DFT results

[r2SCAN molecular dynamics] bare bixbyite In2O3(111), recoil ejection of In from the surface, In held by 5 In-O bonds to the surface, 0.87 Å below the outermost atom, knocked at 25° to the outward normal with a random open azimuth, 17.47 eV recoil, single trajectory, 1.78 nm² slab cell, 0 K: local moment μ_In (within atomic spheres, t = 11.42 fs) = 0.00 Bohr magnetons, local moment μ_In (within atomic spheres, t = 22.16 fs) = 0.00 Bohr magnetons, local moment μ_In (within atomic spheres, t = 33.76 fs) = 0.24 Bohr magnetons, local moment μ_In (within atomic spheres, t = 46.1 fs) = 0.28 Bohr magnetons, local moment μ_In (within atomic spheres, t = 59.28 fs) = 0.23 Bohr magnetons, local moment μ_In (within atomic spheres, t = 73.63 fs) = 0.01 Bohr magnetons